We ran DFT-HSE06 on cubic AlCoIrZr (F-43m) and found that its average volume per atom is 15.2 Å^3/atom.

We ran DFT-PBEsol on BeAu2 (I4/mmm) and found that its average volume per atom is 14.0 Å^3/atom.